Formula, Symmetry, System, Functional, Remark, Spacing of the Ru-Ru neighbours stretched most by the load at 20% strain in tension [Å]
Ru, Fm-3m, "in tension along [210], other stresses relaxed", r2SCAN, past the first instability in r2SCAN, 3.158